First-principles data

Within r2SCAN+rVV10, Li5HF4 [R-3m] (biaxial ε∥ = +3%, (0001) plane) is found to have an average volume per atom of 8.3 Å^3/atom.

Within SevenNet-l3i5 (machine-learned potential), BaAu4ZnIn [I-4m2] is found to have an average volume per atom of 22.1 Å^3/atom.

NbTiSi2 [Pmn21] was studied in PET-MAD-S 1.6 (machine-learned potential), where its average volume per atom equals 15.0 Å^3/atom.

Within r²SCAN, Al4TiSnO10 [Amm2] is found to have an average volume per atom of 10.5 Å^3/atom.

HfH2Se2 [C2/m] was studied in r2SCAN+D3(BJ)-ATM, where its average volume per atom equals 21.6 Å^3/atom.

Ga2S2Te [I41md] was studied in r²SCAN, where its average volume per atom equals 26.1 Å^3/atom.

Within r2SCAN+D3(BJ)-ATM+SOC, FrAu2CuSe2 [C2/m] (-2% uniaxial strain parallel to [010]) is found to have an average volume per atom of 30.8 Å^3/atom.

Within SevenNet-0 (machine-learned potential), CdZn2Te3 [Cm] is found to have an average volume per atom of 31.6 Å^3/atom.